A surface Ta atom (bonded to H and 5 N; 0.5 Å below the adsorbate-free surface's top heavy atom) beside reacted AsH3 (split into AsH2 (on Ta) and H (on Ta)) on distorted cubic TaN(100) without adsorbates (adsorbate coverage of 0.65 per nm²) was studied in r2SCAN on r2SCAN+rVV10 geometries (remark: the thin slab distorts; the surface is metastable, as it has a lower form; other products may be lower), where its Bader charge of Ta (ground state) equals 2.01 e and its Bader charge of Ta (with the core hole, counting its charge) equals 1.48 e.
Within r2SCAN, a Ta atom (bonded to 5 N at 2.16 to 2.30 Å, 1 O at 2.20 Å and 2 Ta at 2.71 to 2.80 Å; in the electrode's outer plane) in a stack of amorphous HfO2 between TaN(001) electrodes (remark: one small model of the interface) is found to have a Bader charge of Ta (ground state) of 1.86 e.
Substitutional Ta solute on the Ru site at a coherent (111) twin boundary in Ru [Fm-3m] was studied in r2SCAN, where its Bader charge of Ta (on the site nearest the fault plane) equals 1.41 e, its distance from Ta to its nearest atom (on the site nearest the fault plane) equals 2.696 Å, its Bader charge of Ta (far from the fault) equals 1.39 e, its distance from Ta to its nearest atom (far from the fault) equals 2.714 Å and its relaxation volume (far from the fault) equals 4.3 Å³.
Within r2SCAN on r2SCAN+rVV10 geometries, a Ta atom (bonded to 5 Cl, and to O of the surface) of intact adsorbed TaCl5 on SiO₂ (amorphous, 4.1 surface OH per nm²) (adsorbate coverage of 0.69 per nm²) (remark: one small patch, and a learned potential made the glass; the surface is metastable, as it has a lower form) is found to have a Bader charge of Ta (ground state) of 2.58 e, a Bader charge of Ta (with the core hole, counting its charge) of 2.30 e and an adsorbate's gain of Bader electrons with the core hole (which overstates the charge transfer) of 0.13.